Task: estimate the hybrid DFT (HSE06) result for an Y-on-Mg substitution (YMg) in geikielite (magnesium metatitanate) [R$\bar{3}$] (1 in 8).
Answer: calculated largest energy gap near the Fermi level 3.714 eV, calculated highest occupied to lowest unoccupied eigenvalue gap 1.670 eV, net spin magnetic moment per cell 1 Bohr magnetons and largest local magnetic moment (spin contribution) 0.674 Bohr magnetons
In experiments on undoped MgTiO3 (geikielite, R-3), the band gap is 3.7 eV.

Q: What does DFT (r2SCAN) give for Pb substituting for Al in Pt3Al [Pm-3m] (1 in 8)?
A: The cell length a is 3.917 Å, the average of the 12 shortest interatomic distances from the doping site is 2.856 Å and the ΔV$_{atom}$/V$_{atom}$ is 2.144 %.

Q: What does hybrid DFT (HSE06) give for the (0001) surface of LaY4 [R-3m] (14.4 Å film)?
A: The work function Φ is 3.25 eV.

Q: What does hybrid DFT (HSE06) give for the (101) face of MgHf$_4$In$_5$ [P4/mmm] (6.1 Å film) (remark: doubtful: it includes the strain energy of another functional's geometry)?
A: The surface energy γ is 1.46 J/m2.

Task: estimate the hybrid DFT (HSE06) result for Ag$_4$Hg$_2$Sn$_2$S$_5$ClSe$_2$ [P1] (close pair).
Answer: calculated largest energy gap near the Fermi level 1.116 eV and calculated highest occupied to lowest unoccupied eigenvalue gap 1.116 eV

Task: estimate the WC result for the (001) face of AuAl [P4/nmm] (15.8 Å film).
Answer: surface energy γ 1.02 J/m2

Q: What does DFT (r2SCAN) give for the (010) surface of Sc6NiZn5 [Cmmm] (13.9 Å film)?
A: The surface energy γ is 1.42 J/m2.

Q: What does OFR2 give for Mn$_2$Ni$_4$Au$_2$N [I4/mmm] (remark: not the ground state)?
A: The net magnetic moment μ is 0.95 μ_B/atom.

Q: What does LAK give for a Cd-on-Ag substitution (CdAg) in Ag$_2$Zn$_7$ [P$\bar{3}$1m] (1 in 6)?
A: The electronic DOS in a window of about ±0.4 eV centered on the Fermi energy is 0.283 states/eV per atom.

Q: What does MACE-MPA-0 (machine-learned potential) give for a Si-on-Bi substitution (SiBi) (next to 6 Cu) in AuCu$_5$Sn$_4$Bi$_2$ [P3m1] (1 in 6)?
A: The substitutional energy is 0.19 eV.

Task: estimate the DFT (r2SCAN) result for a neutral vacancy on the Ge sublattice (VGe) (site 6 of 8) in Sn$_7$SiGe$_8$ [P1] (32-atom cell).
Answer: average outward relaxation of the first-neighbor shell around the defect -0.304 Å and maximum change in position of a host atom 0.675 Å

Q: What does r²SCAN+D3(BJ)-ATM give for the (101) surface of NaAlH4 [I41/a] (13.5 Å film)?
A: The electron affinity χ is 0.69 eV.

Q: What does MACE-MPA-0 (machine-learned potential) give for Sr4Se3Te [Pmmm]?
A: The atomic volume is 32.9 Å³/atom.

Task: estimate the rMS-RPBEl result for a neutral vacancy on the Hf sublattice (VHf) (site 1 of 4) in Hf$_4$ZrS$_9$Te [P3m1] (45-atom cell, from the pure elements) (remark: doubtful: it includes the strain energy of another functional's geometry).
Answer: E$_f$ 4.14 eV

Q: What does hybrid DFT (HSE06) give for the (110) surface of Zr4AuIn3 [P4/mmm] (11.0 Å film)?
A: The calculated band gap is 0.00 eV.

Q: What does HISS give for a Te-on-I substitution (TeI) (3-fold site) in Rb$_2$NbBr$_2$I$_4$ [C2/m] (1 in 16)?
A: The electronic DOS in a window of about ±0.4 eV centered on the Fermi energy is 0.222 states/eV per atom.

Q: What does hybrid DFT (HSE06) give for the (110) face of Cs$_2$RbGaF$_6$ [Fm$\bar{3}$m] (9.7 Å film)?
A: The surface energy γ is 0.32 J/m2.

Task: estimate the MACE-MPA-0 (machine-learned potential) result for MnPd$_4$Cu$_2$Ni$_2$ [Imm2].
Answer: formation energy from the elements -0.10 eV atom⁻¹

Q: What does optB88-vdW give for SrMn2F6 [P-31m] (remark: doubtful)?
A: The direction-averaged hole mass m$_h$ (harmonic mean) is 5.491 m_e.

Q: What does PET-MAD-S 1.6 (machine-learned potential) give for a neutral Pd vacancy (next to 3 Ag and 9 Pd) in Pd4Ag [R-3m] (35-atom cell, Pd-rich)?
A: The E$_f$ is 1.50 eV.

Q: What does HISS give for the (100) face of Rb$_2$PdH$_4$ [P4$_2$/mnm] (5.8 Å film)?
A: The ionisation energy is 5.57 eV.

Task: estimate the HSE12 result for Au$_2$CuSn$_4$ [C2/m].
Answer: calculated band gap 0.00 eV

Q: What does MS-PBEl give for V$_2$Ru$_2$Ga [Cmcm] (remark: doubtful: it includes the strain energy of another functional's geometry)?
A: The formation energy from the elements is -0.42 eV atom⁻¹.

Task: estimate the DFT (r2SCAN) result for a Zn-on-Ni substitution (ZnNi) in MnPdNiAu [I$\bar{4}$m2] (1 in 8) (remark: doubtful).
Answer: substitutional energy -1.15 eV